- HfZrO$_{4}$ in Cmmm, orthorhombic, Mg$_\text{Hf}$ defect: r2SCAN with HSE06 band edges (remark: a further charge may be stable) highest thermodynamically stable charge state 0.00 e, lowest stable charge state -2 e
- In-Ga-Zn oxide (amorphous, 4:1:1 metal atomic ratio), O atom (bonded to 2 Ga and 1 Zn; 2.94 Å from the defect) at an O vacancy (charge +2; the missing O was bonded to 2 In and 2 Ga; nearest metals Ga at 2.2 Å, In at 2.3 Å, In at 2.5 Å, Ga at 2.8 Å and Zn at 3.3 Å): r²SCAN (remark: such values missed their lab check; a learned potential made the glass; includes a lasting rearrangement of the glass) ¹⁷O QCC (C_Q) 3.63 MHz, asymmetry η$_{Q}$ of the quadrupole coupling tensor 0.70
- zinc-blende GaP, P$_\text{i}$ defect, Q = 0, S = 1/2, point group ~Cs: r2SCAN on HSE06 geometries total spin population on the Ga atoms 0.12 electrons, total spin population on the P atoms 0.88 electrons
- aqueous half-reaction [Ru(OH)4(H2O)2] + e⁻ ⇌ [Ru(OH)4(H2O)2]⁻: r2SCAN-D4/SMD//B3LYP-D4 with 12 explicit outer waters (remark: the method's mean absolute error on like measurements is 0.30 V) standard redox potential (vs. SHE) -0.27 V
- single Mo atom on free-standing ML 1H-WS$_{2}$ with a pair of nearest-neighbour vacant S columns, transition state for permeation through the layer: r2SCAN+rVV10 energy cost of deforming the sheet 3.83 eV
- β-Si3N4(0001) with 6.0 NH2 and 6.0 NH per nm², reaction N-Zr(C5H5)(NMe2)2* + NH3 → N-Zr(C5H5)(NH2)(NMe2)* + HNMe2 (co-reactant's ligand exchange; following N-H* + ZrCp(NMe2)3 → N-Zr(C5H5)(NMe2)2* + HNMe2; the grafted Zr is bonded to one NH of the surface), 1.50 nm² cell: transition-state theory on rev-vdW-DF2//r2SCAN+rVV10 (remark: r2SCAN+rVV10 missed its lab check on barriers) log10 of the gas-surface reaction rate in s⁻¹ per free site at a reactant gas pressure of 1 Torr and 100 °C -3.1, log10 of the gas-surface reaction rate in s⁻¹ per free site at a reactant gas pressure of 1 Torr and 200 °C -2.0, log10 of the gas-surface reaction rate in s⁻¹ per free site at a reactant gas pressure of 1 Torr and 300 °C -1.3, log10 of the gas-surface reaction rate in s⁻¹ per free site at a reactant gas pressure of 1 Torr and 400 °C -0.7, log10 of the rate constant in s⁻¹ from the adsorbed state at 100 °C 5.4, log10 of the rate constant in s⁻¹ from the adsorbed state at 200 °C 7.1
- Co(CH$_{2}$CHCH$_{2}$)(CO)$_{3}$/CoSi(100) adsorption system (Co/Si-terminated, precovered with 14.1 Si atoms nm⁻²), surface cell area 1.56 nm²: rev-vdW-DF2 net charge of the adsorbed species by Bader analysis -0.08 e, work-function difference between the surface with and without the adsorbate 0.12 eV, highest-frequency harmonic mode of the adsorbate 3121 cm⁻¹
- gas-phase dissociative electron attachment e⁻ + tBuCOOH → CH3C(CH2)(CH3)C(O)OH⁻ (rearranged) + H, parent molecule: pivalic acid: B2GP-PLYP-D3(BJ)//ωB97X-D3(BJ) (remark: not checked against measurements) 0 K thermochemical threshold energy 1.24 eV
- dissociative electron ionisation of an isolated CoCl$_{2}$(NH$_{2}$) molecule giving neutral CoCl(NH$_{2}$), Cl⁺ and 2 outgoing electrons: CCSD(T)//ωB97X-D3(BJ) (remark: not checked against measurements) 0 K thermochemical threshold energy 15.15 eV
- rearranged form of amorphous SiO2 with OH, after adsorbing 5.5 HF per nm², removal of one surface atom as SiF4(g), 1.45 nm² cell: HSE06//r2SCAN+rVV10 (remark: not checked against measurements; a rebuilt layer, which a real surface needn't reach; an upper bound; one patch of a glass that a learned potential made) E$_{rem}$, lowest value among the sites found, any ligands sourced from the surface 3.31 eV
- the reaction Ta(N(CH3)2)(NH3)* → Ta(N(CH3)2)(NH2)* + H* on N-terminated ε-TaN(10-11): rev-vdW-DF2 (remark: this method puts whole depositions too far uphill) ΔE of reaction with adsorbates at infinite separation -1.51 eV
- BN in F$\bar{4}$3m, cubic, N$_\text{B}$ defect, charge 0, atom: N with 3 N at 1.44 Å, part of the defect: r2SCAN ΔSCF (remark: such values missed their lab check) N 1s binding energy shift with respect to the pristine bulk 2.49 eV, N 1s BE shift due to initial-state effects, relative to the perfect lattice 2.61 eV, ΔE$_{B}$(N 1s) due to final-state effects (vs. the pristine host) -0.12 eV
- CH$_{2}$C(ads) → CHC(ads) + H(ads) on HfSi(210) (Si termination, b < c < a setting): optB88-vdW//rev-vdW-DF2 (remark: not checked against measurements) ΔE of reaction with adsorbates at infinite separation 0.65 eV
- a 6-atom Co cluster on bare RuO2(110), unreacted with the surface: r2SCAN+rVV10 (remark: this method missed its lab check; the slab's magnetism may be an artefact) energy of the heaped or upright form less the flat-lying form 0.51 eV
- polar orthorhombic Pca21 phase of ZrO$_{2}$ in which yttrium replaces 6.25% of the cations, filling consecutive cation planes normal to c one at a time, and 1.56% of the oxygen atoms are removed for charge balance, homogeneous switching, Pca2_1 → Pbcm → Pca2_1 with O crossing the cation planes, stress-free Zr$_{30}$Y$_{2}$O$_{63}$ cell: r2SCAN+rVV10 mean anion displacement relative to the cations 0.775 Å, effective charge per anion over the polarisation reversal path -1.99 e
- single Cu adatom on monolayer MoS2 under 3% of biaxial tension: r2SCAN+rVV10 (remark: this method missed its lab check on metal adatoms; may depend on the cell and k-mesh) atomic adsorption energy with respect to the isolated atom (negative means binding) -2.051 eV
- Ba$_{2}$ZrO$_{4}$ in the Ruddlesden-Popper structure, epitaxial (001) film at +2% misfit strain, P42/ncm symmetry, axes referred to the undistorted Ruddlesden-Popper cell, a ≤ b: GGA-PBEsol (remark: the same calculation in r2SCAN+rVV10 missed its lab check; r2SCAN+rVV10 missed a lab check of how strain shifts anatase's soft mode) wavenumber of the soft transverse optical phonon polarised along a 94 cm⁻¹, soft phonon frequency for polarization along b 94 cm⁻¹, soft phonon frequency for polarization along c 153 cm⁻¹, soft-mode fraction of the ionic dielectric constant along a 0.39, Δε$_{soft}$/ε$_{ion}$ along b 0.39, ratio of the soft-mode dielectric strength to the ionic permittivity along c 0.46
- the reaction 1/2 [RhCl(PF3)2]2(g) + 1/2 Zn(C2H5)2(g) → Rh(s) + 1/2 ZnCl2(g) + 2 PF3(g) + 1/2 C2H4(g) + 1/2 C2H6(g): CCSD(T) with measured sublimation enthalpies ΔH$_{r}$ at 298 K 0.18 eV
- the second transition state in the aqueous cleavage of the Si-N bond of SiH-NH at a corner of the cage Si4(NH)6, whose other corners bear H (a cluster model of silicon nitride) by OH⁻, 3 further explicit waters, etchant at 1 mol/L, associative path; at this point: Si-N breaks and H transfer: ωB97M-V/SMD//B3LYP-D4 WBI of the Si–N bond to the leaving group 0.45, IAO partial charge of the central Si 1.46 e, intrinsic atomic orbital (IAO) charge of the departing nitrogen -1.07 e
- electron-induced heterolysis SiH$_{2}$(CF$_{3}$) → SiH$_{2}$⁺ + CF$_{3}$⁻ in the gas phase: r2SCAN-D4//ωB97X-D3(BJ) (remark: not checked against measurements) 0 K thermochemical threshold energy 10.13 eV
- InMe3 adsorbed on Si(100)-(2×1), with one NH2 and one H on each dimer, and every NH2 on the same side of the row, coverage 0.85 per nm², intact: r2SCAN+rVV10 (remark: not checked against measurements) energy of adsorption, negative when adsorption is favorable -0.96 eV
- gaseous TeHF, name: fluorohydridotellurium: binary-encounter-Bethe (BEB) theory on Hartree-Fock orbitals with an ωB97M-V threshold (remark: not checked against measurements) total cross section for ionization by electron impact at 10 eV 0.188 Å², total cross section for ionization by electron impact at 12 eV 0.662 Å², total cross section for ionization by electron impact at 15 eV 1.45 Å², total cross section for ionization by electron impact at 20 eV 2.70 Å², total cross section for ionization by electron impact at 30 eV 4.44 Å², total cross section for ionization by electron impact at 50 eV 5.71 Å²
- self-trapped holes (a peroxide at charge +2) in amorphous In-Ga-Zn oxide (In:Ga:Zn = 4:2:3), Fermi level at the conduction band minimum, against the perfect film: HSE06 (remark: a learned potential made the glass; not checked against measurements, and a related check on crystals missed) standard deviation over sites at the top of the valence band of the formation energy (charge +2) 0.38 eV
- monoclinic HfO$_{2}$(010) sandwiched between TiN(001) electrodes, O atom (bonded to 3 Hf at 2.04 to 2.16 Å; 3.1 Å from the defect's centre; 4.4 Å into the monoclinic HfO2(010) from the electrode's outer plane) at N on O's site (2.1 Å into the monoclinic HfO2(010) from the electrode's outer plane) in a stack: LAK ΔSCF on r2SCAN geometries (remark: atoms' shifts narrowly missed their lab check; one small model of the interface; the stack has a lower, rebuilt form; includes a wider rearrangement of the stack; atoms move off their sites; the oxide's binding energies are probably too high) O 1s XPS peak position in binding energy (E$_{F}$ = 0, calibrated to one measured peak) 532.18 eV
- clean (110)-oriented NiAl surface, surface Al atom (bonded to 6 Ni and 4 Al, and to Cl of the adsorbate; 0.1 Å above the adsorbate-free surface's top heavy atom) beside intact adsorbed MoOCl4, adsorption density 1.08 nm⁻²: PBEsol ΔSCF on r2SCAN+rVV10 geometries (remark: its lab check passed, but had no case like this; may be in another magnetic state; at best metastable, as a reacted form is lower) aluminum 2p3/2 core-electron binding energy shift (ΔCEBE) from the same level in the substrate 0.38 eV
- amorphous TiO2, reaction Ti-O + NH3 → Ti-NH2 + H-O of one molecule with one Ti-O bond, at one 1.79 Å bond picked for a low product, with the attacked Ti bonded to 5 O, and the leaving O to 2 Ti at an angle of 138° to the bond: r2SCAN on r2SCAN+rVV10 geometries (remark: barely checked against measurements; a learned potential made the glass; other bonds change too; probably about 0.2 eV too low, to judge by coupled cluster on molecules; the search is unsure in glasses with a metal; the attacked bond doesn't fully break) TS energy (relative to the isolated molecule and bare glass) 1.24 eV, barrier to reaction from the molecule's energetically most favourable state beside the bond 1.67 eV
- Mn at the Σ19 (116)[1-10] symmetric tilt grain boundary in bcc Mo, one solute atom per 0.61 nm²: r²SCAN (remark: only its sign was checked against measurements) Rice-Wang change in work of separation per solute atom, solute at its most stable site on either fracture surface (negative if embrittling) -0.59 eV, change in ideal work of separation per area, solute in its most stable free-surface site on either side -0.15 J m-2
- TiSi$_{2}$ in Fddd, orthorhombic, vanadium-for-silicon substitution, a < b < c: RPBE (remark: not checked against measurements) ΔE$_{f}$ relative to the most stable V site (Ti-rich limit set by E$_{f}$ = 0 for a native defect) 0.07 eV, ΔE$_{f}$ relative to the most stable V site (Si-rich limit set by E$_{f}$ = 0 for a native defect) 5.12 eV, defect formation energy relative to the lowest-energy V site, with chemical potentials halfway between their extremes 2.59 eV
- aqueous-phase ligand exchange equilibrium [Fe(H$_{2}$O)$_{6}$]³⁺ + C$_{2}$H$_{3}$N$_{3}$ ⇄ [Fe(C$_{2}$H$_{3}$N$_{3}$)(H$_{2}$O)$_{5}$]³⁺ + H$_{2}$O, ligand, in any protonation state: 1,2,3-triazole: ωB97M-V/SMD//B3LYP-D4 with no outer waters (remark: this method missed its lab check; the method's mean absolute error on like measurements is 8.1 log units) log10 of the stability constant at 25 °C 1.1, standard Gibbs free energy of reaction at 25 °C -6.5 kJ/mol
- Ru 4-atom cluster supported on TiN(111) with a complete O layer occupying the next layer of N sites, without surface reaction: RPBE (remark: the same calculation in r2SCAN+rVV10 missed its lab check; its magnetic state differs between methods; an idealized termination) energy of the heaped or upright form less the flat-lying form 0.32 eV
- Ru(0001) (clean surface), reaction Ru(C6H6)(chd) → C12H13Ru* + H* (by C-H scission; Ru(C6H6)(chd) = (benzene)(1,3-cyclohexadiene)ruthenium) at a full inhibitor layer of aniline (bound by aniline → C6H6N* + ½ H2; 1.9 per nm²), less one molecule per cell,, 1.57 nm² supercell: rev-vdW-DF2//r2SCAN+rVV10 (remark: not checked against measurements) ΔE$_{rxn}$ (separated reactants → adsorbed products) -2.30 eV
- the gas-phase dissociative electron attachment e⁻ + LaCl2(NEtMe) → LaCl2⁻ + NEtMe: ωB97M-V//ωB97X-D3(BJ) (remark: not checked against measurements) 0 K thermochemical threshold energy 2.56 eV